Calculated properties

crystal	symmetry	case	method	surface energy σ [J/m²]
O3 Se1 Sr1	P2_1/m, monoclinic	(001)-oriented surface	r²SCAN	0.32